First-principles data

Formula & Symmetry & Case & Method & Quadrupole splitting (QS) at the Au site [mm/s] & Principal EFG component V$_{zz}$ at the Au site [×10²¹ V/m²] & Gold electric field gradient (EFG) asymmetry parameter \\
\hline
tetragonal La$_{2}$AuGa$_{12}$ & #125 & recoil-free γ-ray resonance absorption by gold-197 & r2SCAN & 0.69 & 6.48 & 0.00 \\